Simulation summary

Formula & System & Method & Remark & Result \\
\hline
reaction CO* → C* + O* on Mo/N-terminated β-Mo2N(001) & - & rev-vdW-DF2 & this method missed its lab check & ETS − EIS, with the adsorbed reactant as initial state 1.04 eV; saddle-point energy with respect to the gaseous reactant -0.99 eV \\
SiO₂ on polar 4H-SiC surfaces & Si atom (bonded to 4 C at 1.81 to 1.94 Å; bonded to the added C; 3.3 Å into the 4H-SiC from the interface at the Si face (0001) of 4H-SiC) at interstitial C (charge 0; spin moment 2 μB; 4.2 Å into the 4H-SiC from the interface at the Si face (0001) of 4H-SiC) in a stack & PBEsol ΔSCF on HSE06 geometries & atoms' shifts narrowly missed their lab check; one small model of the interface; the mean of any spin-split line; the frozen core made Si's shifts 12% too large in test molecules & Si 2p binding energy minus its average over interior sites of the 4H-SiC without the defect -0.15 eV \\